First-principles data

At the r²SCAN level, ErPaV2O8 (I-4) (remark: 4f levels left out) shows a formation energy with spin-orbit coupling of -3.296 eV/atom.
At the r²SCAN level, PmScNpO6 (P-31c) (remark: 4f levels left out) shows a formation energy with spin-orbit coupling of -3.508 eV/atom.
At the r²SCAN level, NdScNpO6 (P-31c) (remark: 4f levels left out) shows a formation energy with spin-orbit coupling of -3.500 eV/atom.
According to r²SCAN, K2DyNpO6 (Fm-3m) (remark: 4f levels left out) has a formation energy with spin-orbit coupling of -2.921 eV/atom.
According to r2SCAN+rVV10, KBi2 (Fd-3m) has a formation energy with spin-orbit coupling of -0.379 eV/atom.
At the r2SCAN+rVV10 level, Sr2TbPaP4 (P2/m) (remark: 4f levels left out) shows a formation energy with spin-orbit coupling of -1.552 eV/atom.
At the r2SCAN+rVV10 level, K3Sm3NpS8 (R-3m) (remark: 4f levels left out) shows a formation energy with spin-orbit coupling of -2.095 eV/atom.
According to r2SCAN+rVV10, SnAs2Po4 (R-3m) has a formation energy with spin-orbit coupling of 0.064 eV/atom.
At the r2SCAN+rVV10 level, Rb2Tm2NpS6 (C2/m) (remark: 4f levels left out) shows a formation energy with spin-orbit coupling of -2.087 eV/atom.
According to r²SCAN, Ba2NdPaO6 (Fm-3m) (remark: 4f levels left out) has a formation energy with spin-orbit coupling of -3.506 eV/atom.
According to r²SCAN, Sm2ThS5 (Pnma) (remark: 4f levels left out) has a formation energy with spin-orbit coupling of -2.357 eV/atom.
According to r²SCAN, Nd3UO6Cl3 (P6_3/m) (remark: 4f levels left out) has a formation energy with spin-orbit coupling of -3.381 eV/atom.